Calculated properties

* La2AgMg (Amm2): DFT-PBEsol mean atomic volume 27.4 A^3/atom